Calculated properties

Formula & Symmetry & Functional & Result \\
\hline
BaFeSn2F8 & P-1, #2 & r2SCAN+U & Ba-site V_zz 17.7 ×10²¹ V/m²; quadrupole asymmetry parameter for barium 0.77; abs(C_Q) for Ba 101 MHz; highest nuclear quadrupole resonance frequency of barium 55.4 MHz; Fe-site V_zz 13.5 ×10²¹ V/m²; quadrupole asymmetry parameter for iron 0.33 \\
La5Mg3 & Cmmm & r²SCAN & resistivity–mean free path product along the worst axis 26.6 ×10⁻¹⁶ Ω m²; current spin polarization 4 % \\
K2HgSnTe2Se2 & Fmm2, #42 & HSE & theoretical energy band gap 1.64 eV \\
Ti3Nb2Mo3 & Immm, #71 & r²SCAN & C11 255 GPa; C12 123 GPa; C13 128 GPa; C22 227 GPa; C23 131 GPa; C33 257 GPa \\